Calculated properties

formula; symmetry; functional; result
LiZn(CO3)(OH); No. 31; DFT (r2SCAN); "C11 78.9 GPa; C12 29.7 GPa; C13 35.5 GPa; C22 134 GPa; C23 56.0 GPa; C33 120 GPa"
Na2CrSiO4(CO3); No. 11; r²SCAN+U; magnetic moment at the Cr site 1.72 Bohr magnetons
Cs3NpS4; No. 65; r²SCAN+rVV10; "m*_DOS (electrons) 3.7 mₑ; effective density of states in the conduction band at 300 K 1.8e+20 per cm³; energy of the next same-spin conduction band above the lowest conduction band 0.03 eV; effective mass of holes 3.7 mₑ; hole density-of-states effective mass 5.1 mₑ; Nv at 300 K 2.9e+20 per cm³"
BaGaSiH; No. 156; DFT (r2SCAN); formation energy from the elements -0.53 eV atom⁻¹
YRe2; P63/mmc; DFT (r2SCAN); "average Bader charge of Y 1.62 e; average Bader charge of Re -0.81 e"
Ca2Pt4InAl3; No. 115; DFT (r2SCAN); "nearest-neighbour Pt–Al distance 2.44 Å; nearest-neighbour Pt–In distance 2.64 Å; nearest-neighbour Ca–Pt distance 3.28 Å"
BaSrGa4O8; No. 44; DFT (r2SCAN); me* 0.38 mₑ
TiNi; I4/mmm; DFT (r2SCAN); Fermi-level density of states 1.02 per eV per atom
C6H4BCl3N2Se; No. 12; r²SCAN+rVV10; me* 3.40 mₑ
CsLaCoCl6; No. 5; r²SCAN+U+rVV10; formation energy from the elements -2.03 eV atom⁻¹
La3Co2O9; Cc; r²SCAN+U shifted to the HSE06 gap; "calculated absorption threshold measured from the band-gap energy 0.01 eV; photon energy at which the direct absorption coefficient reaches 10 μm⁻¹ 2.04 eV; α_dir(589 nm) 12 per μm; photovoltaic efficiency limit of a 0.5 μm film from direct optical transitions 24.4 %"
K2AuAlCl6; No. 5; r²SCAN+rVV10; "E_above_hull 43 meV atom⁻¹; cohesive energy 3.47 eV atom⁻¹; mass per unit volume 2.85 g cm⁻³; formation energy with SOC -1.740 eV atom⁻¹"